Calculated properties

GGA-PBEsol gives Fe$_2$Pt (Fd$\bar{3}$m) (noncollinear tetrahedral spin configuration) a mean distance to the nearest neighbour of 2.489 Å.
r²SCAN predicts that AlGa$_5$P$_4$Sb$_2$ (P3m1) (lattice fixed to that of Ga$_5$AlAs$_4$Sb$_2$) has a mean distance to the nearest neighbour of 2.466 Å and a mean distance from the P site to its 4 nearest neighbours of 2.474 Å.
r²SCAN+rVV10 predicts that S$_2$Se$_2$SnTi (C2/m) ((100) plane strained biaxially by +1.6%, remaining dimensions unchanged) has a mean distance to the nearest neighbour of 2.528 Å, a shortest distance from Ti to its first shell of neighbours of 2.476 Å and a longest distance from Ti to its first shell of neighbours of 2.583 Å.
GGA-PBEsol gives FeIS$_2$ (C2/m) ((001) plane strained biaxially by +4.5%, remaining dimensions unchanged) a mean distance to the nearest neighbour of 2.418 Å, a shortest distance from Fe to its first shell of neighbours of 2.322 Å and a longest distance from Fe to its first shell of neighbours of 2.324 Å.
r²SCAN predicts that La2IrO5 (I4/m) (+1.6% biaxial strain in the (100) plane, other dimensions held) has a mean distance to the nearest neighbour of 2.115 Å, a shortest distance from Ir to its first shell of neighbours of 1.935 Å and a longest distance from Ir to its first shell of neighbours of 1.941 Å.
r²SCAN predicts that GaNi$_5$P (P4/mmm) ((100) plane strained biaxially by +1.6%, remaining dimensions unchanged) has a mean distance to the nearest neighbour of 2.321 Å, a shortest distance from P to its first shell of neighbours of 2.225 Å and a longest distance from P to its first shell of neighbours of 2.245 Å.
r²SCAN gives LaSb$_6$Y$_5$ (C2/m) (sheared by +1.5% between the [100] and [010] axes) a mean distance to the nearest neighbour of 3.098 Å, a shortest distance from Sb to its first shell of neighbours of 3.078 Å and a longest distance from Sb to its first shell of neighbours of 3.216 Å.
HSE predicts that Pb2SeS (P4/mmm) (+4.5% shear strain between [001] and [110]) has a mean distance to the nearest neighbour of 3.037 Å, a shortest distance from Pb to its first shell of neighbours of 3.037 Å and a longest distance from Pb to its first shell of neighbours of 3.039 Å.
r²SCAN predicts that CoGe$_2$V (P4/nmm) ((001) plane strained biaxially by +1%, remaining dimensions unchanged) has a mean distance to the nearest neighbour of 2.482 Å, a shortest distance from Co to its first shell of neighbours of 2.328 Å and a longest distance from Co to its first shell of neighbours of 2.800 Å.
GGA-PBEsol predicts that C$_2$Ti$_2$V (P6$_3$/mmc) (lattice fixed to that of HfTi$_2$C$_2$) has a mean distance to the nearest neighbour of 2.095 Å and a mean distance from the V site to its 6 nearest neighbours of 2.176 Å.
GGA-PBEsol gives Co$_2$Pt$_7$ (P$\bar{3}$1m) (lattice fixed to that of Rh$_2$Pt$_7$) a mean distance to the nearest neighbour of 2.682 Å and a mean distance from the Co site to its 12 nearest neighbours of 2.716 Å.
HSE gives wurtzite CdSe (P63mc) (+4.5% shear strain between [11-20] and [0001]) a mean distance to the nearest neighbour of 2.655 Å, a shortest distance from Cd to its first shell of neighbours of 2.655 Å and a longest distance from Cd to its first shell of neighbours of 2.666 Å.
GGA-PBEsol gives Pt3Cu5 (P4mm) (on the lattice of Ni3Cu5) a mean distance to the nearest neighbour of 2.416 Å and a mean distance from the Pt site to its 12 nearest neighbours of 2.547 Å.
r²SCAN+rVV10 gives CdMnS$_2$ (P$\bar{4}$m2) (lattice fixed to that of MnCoS$_2$) a mean distance to the nearest neighbour of 2.419 Å and a mean distance from the Cd site to its 4 nearest neighbours of 2.419 Å.
r²SCAN predicts that NiSn$_2$Zr$_6$ (P$\bar{6}$2m) (lattice fixed to that of Zr$_6$NiGa$_2$) has a mean distance to the nearest neighbour of 2.771 Å and a mean distance from the Sn site to its 9 nearest neighbours of 2.956 Å.
r²SCAN predicts that Cu$_4$P$_3$S$_4$ (P$\bar{1}$) (lattice fixed to that of Cu$_4$P$_3$Se$_4$) has a mean distance to the nearest neighbour of 2.165 Å and a mean distance from the S site to its first shell of neighbours of 2.383 Å.